Computed values

r²SCAN+rVV10 gives a lone Ir adatom on stepped Al(111) at the B step (triangular microfacet) (remark: this method missed its lab check on barriers; the adatom is metastable, as it's lower once it enters or rearranges the surface; it may sink or react before it hops) a hopping barrier on the upper terrace of 0.264 eV and a hopping barrier along the step's foot of 0.506 eV.
RPBE predicts that the Rh monomer at an A step (square microfacet) on Re(0001) (remark: the same calculation in r2SCAN+rVV10 missed its lab check on barriers) has a hopping barrier on the upper terrace of 0.509 eV, a hopping barrier along the step's foot of 1.063 eV, a barrier for descending the step by a hop, from its upper edge of 0.761 eV, a Ehrlich-Schwoebel barrier by a hop (descent saddle less terrace saddle) of 0.076 eV, a barrier for descending the step by exchange, from its upper edge of 0.866 eV and a Ehrlich-Schwoebel barrier by exchange (descent saddle less terrace saddle) of 0.180 eV.
r²SCAN+rVV10 predicts that a lone In adatom on stepped Ru(0001) at the B step (triangular microfacet) (remark: this method missed its lab check on barriers; the slab's magnetism may be an artefact) has a hopping barrier on the upper terrace of 0.085 eV, a hopping barrier along the step's foot of 0.309 eV and a Ehrlich-Schwoebel barrier by a hop (descent saddle less terrace saddle) of 0.448 eV.
r²SCAN+rVV10 predicts that a single Zr adatom at an A step (with a square microfacet) of Ni(111) (remark: this method missed its lab check on barriers) has a hopping barrier on the upper terrace of 0.067 eV, a hopping barrier along the step's foot of 0.150 eV, a barrier for descending the step by a hop, from its upper edge of 0.837 eV, a Ehrlich-Schwoebel barrier by a hop (descent saddle less terrace saddle) of 1.131 eV, a barrier for descending the step by exchange, from its upper edge of 0.251 eV and a Ehrlich-Schwoebel barrier by exchange (descent saddle less terrace saddle) of 0.545 eV.
PBEsol gives the Mn monomer at an A step (square microfacet) on Os(0001) (remark: the same calculation in r2SCAN+rVV10 missed its lab check on barriers) a hopping barrier on the upper terrace of 0.239 eV, a hopping barrier along the step's foot of 0.754 eV, a barrier for descending the step by a hop, from its upper edge of 0.406 eV and a Ehrlich-Schwoebel barrier by a hop (descent saddle less terrace saddle) of 0.256 eV.